{"formula": "NiSi₂", "sg": "Fm-3m", "case": "neutral vacancy on the Si sublattice (V(Si)), Δμ_Si = 0 relative to the pure element", "xc": "r²SCAN", "remark": "not checked against measurements", "ΔEf [eV]": 0.25}